Computed values

| formula | space group | case | functional | calculated energy gap [eV] |
|---|---|---|---|---|
| (100)-oriented CoV$_{7}$ surface | I4/mmm, No. 139 | 6.2 Å film | DFT-HSE06 | 0.0 |
| (100)-oriented HgAg$_{2}$GeSe$_{4}$ surface | I-42m, No. 121 | 11.8 Å film | DFT-r2SCAN | 1.0 |